DFT results

r²SCAN+rVV10 gives the reaction O-H* + HfI4 → O-HfI3* + HI at a full inhibitor layer of butylphosphonic acid (bound by BuPO3H2 + OH* → PC4H10O3* + H2O; 3.4 per nm²), less one molecule per cell, on a-SiO2 slab with 4.1 surface OH per nm² (surface cell area 1.45 nm²) (remark: not checked against measurements; an unconfirmed saddle; one patch of a glass that a learned potential made; the slab has a lower form) a TS energy relative to separated reactants of -0.67 eV, a ΔE‡ (from the adsorbed state) of 1.50 eV and a ΔETS, inhibited minus uninhibited surface, each at its best site of 0.14 eV.